Calculated properties

At the DFT (r2SCAN) level, an O atom (bonded to 1 In and 2 Ga; to 3 Ga without the defect; 2.56 Å from the defect) at interstitial H (charge -1; as H on metal; nearest metals Ga at 1.5 Å, Zn at 2.3 Å, Ga at 2.5 Å, Ga at 2.9 Å and Zn at 3.0 Å) in amorphous InGaZnO4 (remark: such values missed their lab check; a learned potential made the glass; the structure isn't a minimum in HSE06; usually not the lowest form at this charge) shows a ¹⁷O quadrupole coupling C_Q (eQV_zz/h) of 5.49 MHz and an EFG tensor asymmetry of 0.72.